First-principles data

We ran r2SCAN+rVV10 on the reaction SiMe(NMe2)3 → C7H20N3Si* + H* (by C-H scission; SiMe(NMe2)3 = tris(dimethylamino)(methyl)silane) on bare W(110) (1.13 nm² cell) and found that its Bader charge of the reacting W atom at the transition state is 0.18 e, its Bader charge of the reacting C atom at the transition state is -1.01 e and its Bader charge of the reacting H atom at the transition state is -0.08 e.